{"formula": "UCr6P4", "sg": "P-6m2", "case": "neutral chromium on the phosphorus site (CrP) (9-fold site), 33-atom cell, chemical potentials of the pure elements", "xc": "r2SCAN+rVV10", "E_form [eV]": 3.08}
{"formula": "CuTiGe", "sg": "P63mc", "case": "neutral Cu-on-Ge antisite, 36-atom cell", "xc": "DFT-LDA", "density of states within about 0.4 eV of the Fermi energy [states/eV per atom]": 0.549}
{"formula": "ordered Mg0.625Zn0.375", "sg": "C2/m", "case": "substitutional tin on the zinc site (SnZn) (next to 8 Mg and 4 Zn), 1 of 12 replaced", "xc": "r2SCAN meta-GGA", "density of states within about 0.4 eV of the Fermi energy [states/eV per atom]": 0.319}
{"formula": "Hf2IrAl3", "sg": "R-3m", "case": "neutral aluminum on the hafnium site (AlHf), 24-atom cell, chemical potentials of the pure elements", "xc": "rSCAN", "remark": "doubtful: it includes the strain energy of another functional's geometry", "E_form [eV]": 1.34}
{"formula": "Ta3Mo5", "sg": "I4mm", "case": "neutral tantalum-site vacancy (VTa) (next to 8 Mo and 6 Ta), 32-atom host supercell, Mo-rich regime", "xc": "revTPSS", "remark": "doubtful: it includes the strain energy of another functional's geometry", "E_form [eV]": 4.50}
{"formula": "Y4ZnAl", "sg": "P4/mmm", "xc": "r2SCAN meta-GGA", "cell parameter a [Å]": 3.562, "lattice parameter c [Å]": 12.71, "calculated density [g/cc]": 4.612, "mean nearest-neighbour distance [Å]": 3.100, "minimum nearest-neighbour distance [Å]": 3.060}
{"formula": "CsCeS2", "sg": "R-3m", "xc": "GGA-PBEsol", "maximum spin magnetic moment on a single atom [Bohr magnetons]": 0.902}
{"formula": "Ti2As", "case": "(001) thin film, thickness: approx. 14 Å", "xc": "DFT-LDA", "density of states within about 0.2 eV of the Fermi energy [states/eV per atom]": 1.055}